GGA-PBEsol gives TiGe in P213 a mean density of states in a window of roughly ±0.2 eV centred on EF of 0.972 states/eV per atom.
HSE predicts that SrRhHgGa2 in P4/mmm has a mean density of states in a window of roughly ±0.2 eV centred on EF of 0.417 states/eV per atom.